Computed values

At the r²SCAN level, the (001) surface plane of brezinaite (Cr$_3$S$_4$) in C2/m, No. 12 (terminated by a half layer of Cr over S) shows a shift of the outer Cr atoms toward the vacuum, relative to the slab midplane of -1.03 Å.